{"formula": "H/Si(110) surface, H-covered everywhere but the reaction site", "case": "reaction SiH4(g) → SiH3* + H* (dissociative adsorption; SiH3 goes to the Ge atom and H to the Si atom) at two bonded surface atoms (bare Si and bare Ge), 1.25 nm² surface cell", "xc": "r2SCAN+rVV10", "bond distance of the new Si-Ge bond in the product state [Å]": 2.39, "bond distance of the new H-Si bond in the product state [Å]": 1.50}